First-principles data

Formula & Space group & System & Theory & Remark & Result & lab value \\
\hline
Ga$_3$Al$_4$BN$_8$ & Cm & B$_{i}^{0}$ defect, 48 atoms per supercell & DFT-r2SCAN & - & net spin magnetisation per cell 1 μ_B; maximum site-projected spin moment 0.200 μ_B & - \\
ZrFe3B2 & P6/mmm & Cu substituting for Fe, 1 in 18 & DFT-r2SCAN & - & DOS within ~0.4 eV of E$_F$ 0.616 states/eV per atom; DOS spin polarization near E$_F$ -37.39 %; net spin magnetisation per cell 19.1 μ_B; maximum site-projected spin moment 1.675 μ_B & - \\
Zr$_5$C$_4$N & Immm & (010) surface, film thickness 9.3 Å & DFT (LDA) & doubtful: it includes the strain energy of another functional's geometry & specific surface energy 1.9 J m-2 & - \\
Ba2SnO4 & Ama2 & - & DFT-HSE06 & - & volumetric mass density 5.580 g/cc; mean NN distance 2.127 Å; a-axis lattice constant 8.370 Å; b-axis lattice constant 10.26 Å; length of lattice vector c 6.338 Å; mean separation ⟨d⟩ between tin and its 4 closest neighbors 1.960 Å & Ba2SnO4 (I4/mmm): density 6.4 g/cm³ (nanostructure, experimental, nanocrystalline powder, hydrostatic in toluene) \\
MgLu$_2$TiO$_6$ & R-3 & (11-20) surface, film thickness 10.9 Å & HISS & - & theoretical minimum direct band gap 5.800 eV & - \\
Hf$_2$S$_3$ & R-3 & (11-20) surface, film thickness 9.1 Å & DFT-PBEsol & - & specific surface energy 0.9 J m-2 & - \\
VCo$_2$Ga$_3$ & P4/mmm & - & DFT (LDA) & doubtful: it includes the strain energy of another functional's geometry & formation energy per atom -0.3 eV/atom & - \\
Hf5Se4 & I4/m & - & DFT-PBEsol & - & DOS within ~0.2 eV of E$_F$ 0.456 states/eV per atom; G$_{VRH}$ 52.40 GPa; polycrystalline Young's modulus (Hill) 133.1 GPa; C$_{11}$ 140.9 GPa; C$_{12}$ 61.23 GPa; C$_{13}$ 75.66 GPa & - \\